First-principles data

Formula  Symmetry  System  observed  Functional  Result
LiYVWO6  R3  -  -  r2SCAN+U  site magnetic moment (max.) 2.00 Bohr magnetons; μ_0M 0.00 T; energy advantage of parallel spin alignment over the best alternative arrangement -7 meV per magnetic atom
InMoN2  P3m1, #156  -  -  PBEsol  B_0 157 GPa
Hf2O  P4_2/mnm, #136  -  -  r2SCAN  net magnetization 0.0 μB/atom
Zn3WN4  P-43m  temperature: 300  -  HSE06  HSE06 BTE lattice thermal conductivity κ_L in the best-conducting direction at room temperature 39.81 W/m-K; directionally averaged lattice thermal conductivity κ_L of the isotopically pure crystal at room temperature from the HSE06 phonon BTE 45.52 W/m-K; four-phonon scattering rate normalized to the total rate for heat-carrying phonons at room temperature (BTE at the HSE06 level) 7.3 %; Λ at κ_cum/κ_L = 0.5 (HSE06 phonon BTE, 300 K) 136.2 nm; BTE-calculated a-axis lattice thermal conductivity κ_L at room temperature at the HSE06 level 39.81 W/m-K; b-axis lattice thermal conductivity at room temperature (HSE06, phonon BTE) 39.81 W/m-K
Al2Ge2S7  Imm2  -  -  r2SCAN+rVV10  B_0 35 GPa
VB2O4  Cc, #9  -  -  r2SCAN+U  E_f -2.5 eV atom⁻¹
DyGaSb2  C222_1, #20  -  -  r2SCAN  electrical resistivity at 300 K 31 μΩ-cm
SrW2O6  Pbcn, #60  -  -  r2SCAN+U  calculated E_g 1.5 eV
NF3·HF  P-1, #2  -  -  r2SCAN+rVV10  mean atomic volume 12 A^3/atom
Be2Mn2Al3Rh5Se16  P2, #3  -  -  r2SCAN  upshift of the highest-wavenumber Raman line at 1% compressive linear strain 27.7 1/cm
As4S3  R3m, #160  -  As4S3 (α-dimorphite, Pnma): density = 3.55 g/cm³ (directly measured density)  r2SCAN+rVV10  mass density 3.63 g/cm3; E_hull (compound itself excluded from the hull) 15 meV per atom; cohesive energy E_c 3.19 eV atom⁻¹
(201)-oriented Li3NiIr5Zn surface  Cm, #8  spin-paired calculation  -  PBEsol  surface formation energy 1.7 J m⁻²
Sr4SnTe5  C2/m, #12  -  -  r2SCAN+rVV10  mass density 5.08 g/cm3; E_hull (compound itself excluded from the hull) 28 meV per atom; cohesive energy E_c 4.04 eV atom⁻¹
AlGeO3  P-31m, #162  -  -  r2SCAN  mass density 4.21 g/cm3; E_hull (compound itself excluded from the hull) 19 meV per atom; cohesive energy E_c 5.66 eV atom⁻¹
Ta5VRe4  P4/mmm, #123  -  -  PBEsol  ρ(300 K) with SOC for 8 nm × 8 nm wire 22.1 μΩ-cm
Be3PoTe2  Cmc2_1, #36  -  -  r2SCAN+rVV10  E_f -0.3 eV atom⁻¹